First-principles data

formula & space group & case & method & result \\
\hline
rhombohedral PtMg$_{2}$Sr(11-20) slab & R3m, #160 & 6.9 Å film & r2SCAN & work function 2.82 eV \\
orthorhombic Sc$_{4}$PAsSb$_{2}$ & Imma, #74 & - & r2SCAN & volume 22.5 Å³ per atom \\
tetragonal Zr$_{3}$SiO$_{8}$ & I-42m, #121 & - & BLYP & calculated widest gap near the Fermi level 4.003 eV; calculated gap between filled and empty levels 4.003 eV \\
trigonal VTa$_{5}$CN$_{5}$ & P3m1, #156 & Va$_\text{Ta}^{0}$ defect (site 2 of 5), 48-atom cell, from the pure elements & PET-OMat-S (machine-learned potential) & defect formation energy 3.10 eV \\